Calculated properties

Formula & Space group & System & Theory & Result \\
\hline
NiF & P42/mmc & - & r2SCAN+U & maximum on-site magnetic moment 1.11 Bohr magnetons; J_s 0.00 T; E(lowest non-FM order) − E(FM) -20 meV per magnetic atom \\
Cu4CdZnAs2 & I4/mmm & - & a learned potential, on a structure that the potential relaxed and DFT didn't & volume of the MLFF-optimized structure without DFT optimization 15.83 Å^3/atom; MLFF formation energy E_form of the MLFF-optimised structure without DFT re-optimisation 0.207 eV/atom; ΔE_MLIP vs. competing phases (MLIP-relaxed, not DFT-relaxed) 297 meV atom⁻¹ \\
Mo2Te3 & P63/mcm & - & r2SCAN+rVV10 & calculated band gap E_g 0.00 eV \\
Ti2NiB3 & P-3m1 & - & r2SCAN & bulk modulus 210 GPa \\
TiMn2GeC & Cmcm & double counting: fixed, bands: r2scan, kelvin: 600 & r2SCAN+DMFT at 600 K with a fixed double counting & magnetic-ion character at the poorer band edge in DMFT, set to 0 if gapless or if a wide band determines the gap 0.00 % \\
CaYNiF7 & P21 & - & r2SCAN+U & mean atomic volume 12.8 Å^3/atom \\
NiCuAuSe & Immm & - & r2SCAN+rVV10 & mean atomic volume 15.5 Å^3/atom \\
KFe4O8 & I4/m & - & r2SCAN & ΔH_f -1.54 eV/atom \\